DFT results

* FeSnPb (No. 46), spins alternating (001) planes: BLYP (remark: doubtful: it includes the strain energy of another functional's geometry) energy relative to the ferromagnetically initialized state 39.28 meV per Fe atom
* Cs2RbFeF6 (No. 87), no spin: PBEsol (remark: doubtful) energy relative to the ferromagnetically initialized state 1344 meV per Fe atom
* Fe4PdPtB4 (No. 83), no spin: LDA (remark: doubtful: it includes the strain energy of another functional's geometry) energy relative to the ferromagnetically initialized state 109.1 meV per Fe atom
* Fe8Au (No. 71), spins alternating (001) planes: HSE06 (remark: doubtful: it includes the strain energy of another functional's geometry) energy relative to the ferromagnetically initialized state 689.0 meV per Fe atom
* FePt5 (No. 65), spins alternating (010) planes: r²SCAN (remark: doubtful: it includes the strain energy of another functional's geometry) energy relative to the ferromagnetically initialized state 12.55 meV per Fe atom
* La3FeGaS7 (No. 173), no spin: r²SCAN (remark: doubtful: it includes the strain energy of another functional's geometry) energy relative to the ferromagnetically initialized state -331.7 meV per Fe atom
* RaSrCaFeS6 (F-43m), no spin: r²SCAN (remark: doubtful: it includes the strain energy of another functional's geometry) energy relative to the ferromagnetically initialized state 1213 meV per Fe atom
* Y2FeC (Immm), spins alternating (001) planes: LDA (remark: doubtful: it includes the strain energy of another functional's geometry) energy relative to the ferromagnetically initialized state -3.32 meV per Fe atom
* Fe6Si (R-3m), no spin: rSCAN (remark: doubtful: it includes the strain energy of another functional's geometry) energy relative to the ferromagnetically initialized state 885.1 meV per Fe atom
* La3FeO6 (No. 36), no spin: LAK (remark: doubtful: it includes the strain energy of another functional's geometry) energy relative to the ferromagnetically initialized state 3087 meV per Fe atom
* Fe5Ga (No. 12), no spin: MS0 (remark: doubtful: it includes the strain energy of another functional's geometry) energy relative to the ferromagnetically initialized state 614.0 meV per Fe atom
* FeAu (No. 166), no spin: PBEsol (remark: doubtful) energy relative to the ferromagnetically initialized state 698.7 meV per Fe atom
* ZrFe5B2 (No. 71), no spin: HISS (remark: doubtful: it includes the strain energy of another functional's geometry) energy relative to the ferromagnetically initialized state 1869 meV per Fe atom
* Sr2FeAsO6 (I4/m), no spin: LDA energy relative to the ferromagnetically initialized state 778.0 meV per Fe atom
* Sc3FeO6 (Cmc21), no spin: MS0 (remark: doubtful: it includes the strain energy of another functional's geometry) energy relative to the ferromagnetically initialized state 1182 meV per Fe atom
* Cs2FeF6 (No. 164), no spin: LDA (remark: doubtful: it includes the strain energy of another functional's geometry) energy relative to the ferromagnetically initialized state 397.7 meV per Fe atom